| compound | space group | system | theory | result |
|---|---|---|---|---|
| TiSiC2 | P3m1, #156 | - | PET-OMat-S (machine-learned potential) | V/N 11.9 Å³ per atom |
| ZnHfSb2 | R3m, #160 | (11-20) surface, 9.0 Å thick film | PBE | work function Φ 4.54 eV |